First-principles data

* hexagonal HfO₃Zr₂ in P6̄2m, no. 189, temperature: 300: DFT-HSE06 Γ_4ph/Γ_total of heat-carrying modes (300 K, BTE, HSE06) 2.0 %, mean free path above which phonons carry half of the heat at 300 K (Boltzmann transport, HSE06) 88.5 nm
* orthorhombic Pd₂Ta in Immm, no. 71: r2SCAN+rVV10 crystal density 14.18 g/cm^3, decomposition energy ΔEd (compound minus competing phases) -12 meV per atom, atomisation energy per atom 6.21 eV/atom, Fermi-level density of states 0.56 per eV per atom
* W3Si2 in I4/mmm: DFT-r2SCAN average volume per atom 14.4 A^3/atom
* orthorhombic CdPbSe₄Si in Fdd2, no. 43: r2SCAN+rVV10 crystal density 5.86 g/cm^3, decomposition energy ΔEd (compound minus competing phases) 8 meV per atom, atomisation energy per atom 3.49 eV/atom
* Li3Mn5Te8 in P-4m2: DFT-r2SCAN average volume per atom 30.7 A^3/atom
* Be4VS5 in P3m1: r2SCAN+rVV10 average volume per atom 14.8 A^3/atom
* BCuO₂ delafossite: r2SCAN+U crystal density 5.86 g/cm^3, decomposition energy ΔEd (compound minus competing phases) 697 meV per atom
* PbIn8O8 in Fm-3m, (110) surface: DFT-PBEsol surface energy γ 0.43 J m⁻²
* rhombohedral B₅Sc₃Si in R32, no. 155: r2SCAN+rVV10 E_f -0.83 eV/atom
* hexagonal GaInSe₃ in P6₁, no. 169, temperature: 300: r2SCAN+rVV10 lattice thermal conductivity along the most conductive direction at 300 K (BTE, r2SCAN) 1.97 W/mK, lattice contribution to the thermal conductivity at 300 K (directional average, single isotope per element, r2SCAN + BTE) 1.83 W/mK, relative weight of four-phonon processes in the scattering of heat-conducting phonons at 300 K (r2SCAN Boltzmann transport) 7.0 %, r2SCAN BTE mean free path Λ50 at 50% thermal conductivity accumulation at 300 K 73.0 nm, aa component of the lattice thermal conductivity tensor at 300 K (BTE with r2SCAN force constants) 1.72 W/mK, phonon thermal conductivity along b at 300 K from r²SCAN Boltzmann transport calculations 1.72 W/mK
* triclinic HgO₆Sr₂Ta(010) surface in P1̄, no. 2: r2SCAN+D3 surface energy γ 0.96 J m⁻²
* tetragonal CuFe₂Pt in P4/mmm, no. 123: DFT-r2SCAN crystal density 11.97 g/cm^3, decomposition energy ΔEd (compound minus competing phases) 27 meV per atom, atomisation energy per atom 4.89 eV/atom, Fermi-level density of states 0.53 per eV per atom
* Ir4Zn3Al in Im-3m, (321) surface: DFT-r2SCAN surface energy γ 2.35 J m⁻²
* orthorhombic AcLa₂O₇Rh in Cmcm, no. 63: DFT-r2SCAN E_f -2.81 eV/atom
* tetragonal indium disilicate in P4₁2₁2, no. 92, wavelength: 248, thickness: 2000, diameter: 80, bias: 5, gap: HSE06, bands: semilocal: a photodiode's simulation (drift-diffusion, with HSE06's gap and AMSET on r2SCAN's bands) PD bandwidth 1.34 GHz, quantum efficiency under 248 nm illumination 88 %, bandwidth × quantum efficiency 1.19 GHz, saturation photocurrent density 311.4 A/cm²
* HgCdS2 in P-4m2, temperature: 300: r2SCAN+rVV10 lattice thermal conductivity along the most conductive direction at 300 K (BTE, r2SCAN) 1.13 W/mK, lattice contribution to the thermal conductivity at 300 K (directional average, single isotope per element, r2SCAN + BTE) 0.99 W/mK, 4ph share of heat-carrying phonon scattering at T = 300 K in vdW-corrected r2SCAN 45 %, r2SCAN BTE mean free path Λ50 at 50% thermal conductivity accumulation at 300 K 5.6 nm, aa component of the lattice thermal conductivity tensor at 300 K (BTE with r2SCAN force constants) 1.13 W/mK, phonon thermal conductivity along b at 300 K from r²SCAN Boltzmann transport calculations 1.13 W/mK